Calculated properties

We ran HSE06 on a selenium atom occupying a sulfur lattice site (SeS) (next to 3 Mo) in WMo3S4Te4 [No. 187] (1/16 substitution) and found that its computed gap between filled and empty levels is 0.000 eV. We ran r2SCAN+D3(BJ)-ATM on a silver atom occupying a mercury lattice site (AgHg) (site 2 of 4) in BeHg2Te3 [No. 156] (x_Ag = 6.25%) (remark: doubtful: the moment doesn't fit the electron count, so bands are partly filled on this k-mesh) and found that its computed gap between filled and empty levels is 0.000 eV.